First-principles data

Compound	Space group	System	Theory	Remark	Result	lab value
strontium cyanate (SrC2O2N2)	R3c	(11-20) slab, top layer O, then O and Sr, from the bulk band edges	HSE06 hybrid DFT	-	conduction band minimum below the vacuum level 0.78 eV	-
(101)-oriented CrFe6Ge surface	P4/mmm	top layer a half-occupied layer of CrGe, then 2 Fe	r2SCAN meta-GGA	-	mean in-plane tensile surface stress 1.8 N/m	-
(111)-oriented Cu4MgSn surface	F-43m	top layer Sn, then Cu	r2SCAN meta-GGA	-	WF 4.70 eV	-
SrCa5O6	C2/m	interstitial H	r2SCAN with HSE06 band edges	-	(-1/+1) defect level above the top of the valence band 3.52 eV; (-1/+1) defect level below the bottom of the conduction band 1.67 eV	-
RuTaTe4	Pmn2_1	-	r2SCAN+rVV10	-	energy of exfoliation 23.6 meV/Å²; energy cost per atom of exfoliating a layer 92 meV atom⁻¹; N(E_F) of the monolayer 0.27 per eV per atom; work function W of the 2D sheet 4.83 eV; monolayer thickness between outermost atomic centers 4.10 Å	-
CGT (CrGeTe3)	R-3	-	r2SCAN+rVV10	-	ΔE_hull 0.0 meV atom⁻¹; cohesion energy 3.37 eV/atom; calculated density 5.95 g/cm3; ΔH_f (incl. SOC) -0.295 eV/atom	density 6.091 g/cm³ (trigonal, 293 K, calculated from X-ray cell)
(210)-oriented RhZr surface	Pnma	top layer Rh, then Zr	r2SCAN meta-GGA	-	displacement of surface rhodium atoms away from the middle of the slab -0.26 Å	-
BN	-	Si migration by the interstitial mechanism, zinc-blende, charge 0	RPA+ on HSE06's orbitals	At the highest saddle the closed shell isn't the lowest electronic state; r2SCAN's value in the smaller cell, where this and the later corrections are taken, differs from the larger cell's by 0.22 eV; this method missed its lab check	three-dimensional diffusion barrier 6.01 eV	-
AlCuMg2Se4	I-42m	-	r2SCAN meta-GGA	-	computed minimum direct band gap 1.94 eV	-
(110)-oriented double perovskite Ba2MgMoO6 surface	-	top layer 2 O, then Ba2MgMoO2	r2SCAN meta-GGA	-	computed E_gap at the surface 2.01 eV	-
(11-20)-oriented Ga2Mg3PdY3 surface	P-62m	top layer 2 Mg, then PdGa2 and, on the other side, top layer Mg, then 2 Y	r2SCAN meta-GGA	-	mean specific surface energy 1.19 J/m²; average of the principal surface stresses (mean of both faces, tension positive) 0.9 N/m	-
DyNaSe2	R-3m	Zr substituting for Dy	r2SCAN+rVV10 with HSE06 band edges	further charges may be stable	N_unpaired (excluding 4f, q = +1) 0.00; N_unpaired (excluding 4f, q = 0) 1	-